Calculated properties

c-[CCCH2CH2CCCH2CH]* → CCH2CH2CCCH2CHC* on Ir(111) by optB88-vdW//rev-vdW-DF2 (remark: not checked against measurements) → ΔE_rxn (species adsorbed separately) -0.78 eV
clean (110) surface of molybdenum, reaction SiPh(OMe)3 → SiPh(OMe)2* + OMe* (SiPh(OMe)3 = trimethoxy(phenyl)silane), 1.12 nm² cell by r2SCAN+rVV10 (remark: not checked against measurements) → ΔE, separated reactants → adsorbed products, annealed surface -5.04 eV
the reaction Al(CH3)2BrCl* → Al(CH3)2Cl* + Br* on Al/Sc-terminated Al3Sc(111) by optB88-vdW//rev-vdW-DF2 (remark: this method puts whole depositions too far uphill) → ΔE_rxn (species adsorbed separately) -0.36 eV
the reaction CH3NHCCH2* → CH2CNHCH2* + H* on Ni(111) by r2SCAN+rVV10//rev-vdW-DF2 (remark: not checked against measurements) → ΔE_rxn (species adsorbed separately) 0.08 eV
Ge(100)-(2×1) with two H per dimer, one on each dimer atom, reaction Ge-H* + SiH3Cl → Ge-SiH3* + HCl, 1.28 nm² cell by rev-vdW-DF2//r2SCAN+rVV10 (remark: not checked against measurements) → reaction energy from the separated reactants to the adsorbed products 0.28 eV, overall reaction energy, separated reactants to separated products 0.42 eV, desorption energy E_des of the gas-phase product 0.15 eV
the reaction MoCl4* + SiCl3* → MoCl3* + SiCl4* on Si-terminated tetragonal MoSi2(112) by RPBE//rev-vdW-DF2 (remark: this method puts whole depositions too far uphill) → ΔE_rxn (species adsorbed separately) -0.93 eV
bare W(110), reaction SiMe3Cl → C3H8ClSi* + H* (by C-H scission; SiMe3Cl = chlorotrimethylsilane), 1.13 nm² cell by rev-vdW-DF2//r2SCAN+rVV10 (remark: not checked against measurements) → reaction energy from the separated reactants to the adsorbed products -1.44 eV
Ta(CH3)(a) → Ta(a) + CH3(a) on the TaSi2(10-12) surface terminated by Si by optB88-vdW//rev-vdW-DF2 (remark: this method puts whole depositions too far uphill) → ΔE_rxn (species adsorbed separately) 0.48 eV
Ti(CH3)Cl3* → TiCl3* + CH3* on Si-terminated C54-TiSi2(111) by rev-vdW-DF2 (remark: this method puts whole depositions too far uphill) → ΔE_rxn (species adsorbed separately) -0.31 eV
Si loss from SiC(CH3)(NCH3)2* to give Me-amd* + Si* on the Ru(10-11) facet, Me-amd: N,N'-dimethylacetamidinate by rev-vdW-DF2 (remark: not checked against measurements) → ΔE_rxn (species adsorbed separately) -1.45 eV
SiFCH3(ads) → CH3(ads) + SiF(ads) on NbSi2(10-12) with Si termination by rev-vdW-DF2 (remark: not checked against measurements) → ΔE_rxn (species adsorbed separately) -0.49 eV
SiH2Cl* dissociation to SiH2* + Cl* on Ni-terminated δ-Ni2Si(100) (cell axes ordered b < a < c) by optB88-vdW//rev-vdW-DF2 (remark: not checked against measurements) → ΔE_rxn (species adsorbed separately) 0.17 eV
dissociation of adsorbed SiHCl3 into SiHCl2* and Cl* on Si-terminated CoSi2(111) by optB88-vdW//rev-vdW-DF2 (remark: not checked against measurements) → ΔE_rxn (species adsorbed separately) -0.62 eV
H-passivated Si(001)-(2×1) with −3.0% biaxial in-plane strain, reaction C (second layer) + Si (top layer) → C (top layer) + Si (second layer) (direct exchange between the top two layers; the two bonded atoms swap places directly, with no adatom or vacancy to help), 2.22 nm² cell by HSE06-D3(BJ)//r2SCAN+rVV10 (remark: not checked against measurements) → reaction energy -0.24 eV
Cl-covered α-cristobalite SiO2(101) (Cl coverage 4.9 nm⁻²), reaction aniline → NHPh* + H* (by N-H scission, opening one of the surface's Si-O bonds), 1.63 nm² cell by HSE06-D3(BJ)//r2SCAN+rVV10 (remark: not checked against measurements) → reaction energy from the separated reactants to the adsorbed products 0.68 eV
amorphous HfO2 with 6.7 OH per nm², reaction OH* + Hhfac → hfac* + H2O (Hhfac = hexafluoroacetylacetone (enol)), 1.19 nm² cell by optB88-vdW//r2SCAN+rVV10 (remark: not checked against measurements; one patch of a glass that a learned potential made) → energy of the separated products relative to the separated reactants, with surface annealing -1.05 eV
reaction Al(acac)(CH3)* → Al(CH3)* + acac* on Cu(111), acac: acetylacetonate by optB88-vdW//rev-vdW-DF2 (remark: this method puts whole depositions too far uphill) → ΔE_rxn (species adsorbed separately) 2.04 eV
(110) surface of niobium carrying 0.8 Cl per nm² on the terrace, etch step *NbCl4 + *Cl → NbCl5(g) (the Nb is an adatom, and takes Cl from the terrace), 1.23 nm² cell by RPBE//r2SCAN+rVV10 (remark: not checked against measurements; its electronic state is in doubt) → reaction energy to the adsorbed product in its lowest form found 0.47 eV, desorption energy of the gas-phase product from its most stable adsorbed configuration found 3.88 eV
bare NiSi(010) surface, indexed in Pnma with b as the shortest axis, reaction MoCl5 → MoCl4* + Cl*, 1.13 nm² cell by r2SCAN+rVV10 (remark: not checked against measurements; the slab has a lower form) → reaction energy from the separated reactants to the adsorbed products -4.76 eV
bond cleavage in CHC* yielding C2* and H* on the Mo/N-terminated (001) facet of β-phase Mo2N by optB88-vdW//rev-vdW-DF2 (remark: not checked against measurements) → ΔE_rxn (species adsorbed separately) 0.14 eV
the reaction AlCpCl* → Al(Cp)* + Cl* on Al-terminated θ-CuAl2(001) by optB88-vdW//rev-vdW-DF2 (remark: this method puts whole depositions too far uphill) → ΔE_rxn (species adsorbed separately) 0.15 eV
Al(CH3)Br2(ads) → AlBr2(ads) + CH3(ads) on Al3Ti(110) with Al termination by optB88-vdW//rev-vdW-DF2 (remark: this method puts whole depositions too far uphill) → ΔE_rxn (species adsorbed separately) 0.31 eV
clean Si(001)-(2×1) with rebonded SB steps, reaction SiCl2(g) → SiCl2* (addition to dangling bonds; the Si atom bridges the two sites) at two neighbouring rebonded atoms at a step's foot (bare Si and bare Si), 4.73 nm² cell by RPBE//r2SCAN+rVV10 (remark: not checked against measurements; a structure isn't fully relaxed; its electronic state is in doubt; the steps were kept buckled, though a level form with spins is lower in some methods) → ΔE_rxn from the separated reactants to the product -2.15 eV
Al(CH3)3Cl(ads) → Al(CH3)2Cl(ads) + CH3(ads) on Al3Ta(110) with Al termination by r2SCAN+rVV10//rev-vdW-DF2 (remark: this method puts whole depositions too far uphill) → ΔE_rxn (species adsorbed separately) -0.75 eV
(100)-oriented Si0.5Ge0.5 with a 2×1 surface whose dimer atoms each carry one H, etch step (*Ge)2SiH2 → the surface without it + SiH2(g) (SiH2 leaving; once the site has reacted with 1 H2), at the Si that starts bonded to H at 1.49, H at 1.49, Ge at 2.38 and Ge at 2.38 Å, whose 2.38 Å bond breaks, 1.22 nm² cell by r2SCAN+rVV10 (remark: this method missed its lab check on desorption; one random arrangement of the alloy) → reaction energy ΔE with the products at infinite separation 4.42 eV
low-k organosilicate glass (SiCOH) with a 2:3 CH3:Si ratio (Si27C18O45H54 supercell), reaction Si-O + HF → Si-F + H-O of one molecule with one Si-O bond, at one 1.63 Å bond picked as typical, with the attacked Si bonded to 3 O and 1 C, and the leaving O to 2 Si at an angle of 148° to the bond by PBE0-D3(BJ) on r2SCAN+rVV10 geometries (remark: the same calculation in r2SCAN+rVV10 missed its lab check on reaction energies; the glass is a bond-switching model) → ΔE_rxn (vs. free molecule + empty glass, negative = favourable) -0.26 eV
dissociation of adsorbed CH3C(CH2)OH into CH3C(CH)OH* and H* on Al-terminated RuAl(100) by rev-vdW-DF2 (remark: not checked against measurements) → ΔE_rxn (species adsorbed separately) 0.38 eV
elementary step CH2OH* → HCHO* + H* on the Si-terminated (011) surface of MnP-type RhSi (axes b < a < c) by RPBE//rev-vdW-DF2 (remark: not checked against measurements) → ΔE_rxn (species adsorbed separately) -0.21 eV
the reaction SiH2OC(CH3)(CHC(CH3)(O))* → SiHOC(CH3)(CHC(CH3)(O))* + H* on Sc/Si-terminated ScSi(010) (axes c < a < b) by rev-vdW-DF2 (remark: not checked against measurements; the program warned about an electronic state) → ΔE_rxn (species adsorbed separately) -0.30 eV
the reaction Ta(NH2)F* → TaF* + NH2* on N-terminated ε-TaN(10-11) by r2SCAN+rVV10//rev-vdW-DF2 (remark: this method puts whole depositions too far uphill) → ΔE_rxn (species adsorbed separately) -0.05 eV
surface reaction SiI3CH2CHCH2* → SiI2CH2CHCH2* + I* on the Si-terminated IrSi(011) surface (axes b < a < c) by RPBE//rev-vdW-DF2 (remark: not checked against measurements) → ΔE_rxn (species adsorbed separately) -1.83 eV
amorphous Al2O3 with 7.2 OH per nm², reaction O-H* + HfCp2Me2 → O-Hf(C5H5)2Me* + CH4 (HfCp2Me2 = bis(cyclopentadienyl)dimethylhafnium), 1.11 nm² cell by ωB97M-V//r2SCAN+rVV10 (remark: not checked against measurements; one patch of a glass that a learned potential made; the slab has a lower form) → reaction energy from the separated reactants to the adsorbed products -2.79 eV, overall reaction energy, separated reactants to separated products -2.55 eV, desorption energy E_des of the gas-phase product 0.24 eV